Computed values

ωB97M-V/SMD//B3LYP-D4 gives transition state 1 in the aqueous-phase Ga–N scission of the GaN model cluster GaF2(H2O)-NHGa(OH)2(H2O) by H3PO4 (3 further explicit waters, etchant at 1 mol/L, a path on which the metal first binds the new group; at this point: Ga-O forms) a Ga-N Wiberg bond order (bond to the leaving group) of 0.54, an intrinsic atomic orbital charge on the central Ga of 1.42 e, an intrinsic atomic orbital charge on the leaving N of -0.95 e and a Ga-O Wiberg bond order (forming bond) of 0.12.